First-principles data

π-phase Mg3FeAl9Si5, r2SCAN structure by LAK + Boltzmann transport with a constant mean free path (remark: the same calculation in r2SCAN missed its lab check) → ordinary Hall effect (OHE) coefficient in a weak a-axis magnetic field at 295 K (negative for electrons) 4.02 ×10⁻¹⁰ m³/C, initial slope dρ_H/dB of the ordinary Hall resistivity at 295 K for B ∥ c (negative if electron-like) -6.24 ×10⁻¹⁰ m³/C, low-field ordinary Hall constant at 295 K, averaged over field directions (positive if hole-like) 0.601 ×10⁻¹⁰ m³/C